DFT results

According to rev-vdW-DF2, Al(N(CH₃)₂)Cl₂ on the Al-terminated NiAl(100) surface has a shortest Al_ads–Al_surf distance of 2.51 Å, a nearest-neighbour N_ads–Al_surf distance of 2.03 Å, a nearest-neighbour Cl_ads–Al_surf distance of 2.35 Å, an Al–N bond distance in the adsorbate of 2.00 Å, a C–N bond distance in the adsorbate of 1.49 Å and a maximum Al-Cl bond length within the adsorbate of 2.38 Å.